With DFT-r2SCAN, we obtain for the (111) surface of Fe2MnGe [P4/mmm] (ending in Fe2MnGe over Fe2MnGe) a sphere-integrated magnetisation of the outermost manganese atoms of 3.53 μ_B and a sphere-integrated magnetisation of the outermost iron atoms of 2.76 μ_B.
Calculations on NaSbBr₄ [C2/c] with r2SCAN+rVV10 yield a nearest-neighbour bond length d(Sb–Br) of 2.59 Å and a nearest-neighbour bond length d(Na–Br) of 2.92 Å.
With r2SCAN+rVV10, we obtain for CaHg₃Br₈ [R-3m] a formation energy from the elements of -0.96 eV atom⁻¹.
Calculations on C₈H₆Cl₂HgN₄ [P2/c] with r2SCAN+rVV10 yield a formation energy from the elements of -0.07 eV atom⁻¹.